formula  space group  system  theory  remark  result
PdSb3  Im-3  -  r2SCAN  -  density of states within about 0.4 eV of the Fermi level 0.458 states/eV per atom
RuIrCo  P3m1  at a pressure of 6 GPa  PBEsol  -  density of states within about 0.4 eV of the Fermi level 1.183 states/eV per atom; largest spin moment on one atom 1.263 μB
δ-MoN  P63mc  -2% biaxial strain in the (0001) plane  LDA  -  density of states within about 0.4 eV of the Fermi level 0.426 states/eV per atom; energy relative to the unstrained cell 17.49 meV/atom; mean in-plane stress, positive in tension -14.13 GPa
HgSnMgO3  Pmm2  at 12 GPa  PBE+SOC  doubtful  density of states within about 0.4 eV of the Fermi level 0.095 states/eV per atom
MgCo3Ni3Sn6  Cmm2  (001) plane strained biaxially by -1.6%  PBEsol  -  density of states within about 0.4 eV of the Fermi level 0.588 states/eV per atom; spin polarisation near the Fermi level -4.96 %; largest spin moment on one atom 0.429 μB; energy relative to the unstrained cell 6.966 meV/atom; mean in-plane stress, positive in tension -4.450 GPa
pyrite-type iridium disulphide  -  -  PW91  -  density of states within about 0.4 eV of the Fermi level 0.694 states/eV per atom
TaSi5Ge6  P-4m2  -  PBE  -  density of states within about 0.4 eV of the Fermi level 0.318 states/eV per atom
ordered Hf0.25Ti0.75Si  P21/m  -  r2SCAN  -  density of states within about 0.4 eV of the Fermi level 0.351 states/eV per atom